DFT results

According to PET-MAD-S 1.6 (machine-learned potential), Al2 Ba1 Ge2 La1 (space group Pmm2, No. 25) has a lowest optical phonon at the zone centre (negative if imaginary) of 33.12 cm⁻¹.
At the GGA-PBEsol level, Mo1 Nb1 (space group Cmmm, No. 65) ((100) biaxial strain, ε = -1.5%) shows a lowest optical phonon at the zone centre (negative if imaginary) of 198.8 cm⁻¹.